Computed values

Compound & Space group & Method & Remark & Alloy formation enthalpy from the R-3 parent compounds Ag2TeBr6 and Li2TeBr6 [meV atom⁻¹] \\
\hline
LiAgTeBr6 & R3 & r2SCANh & doubtful: it includes the strain energy of another functional's geometry & 1.951 \\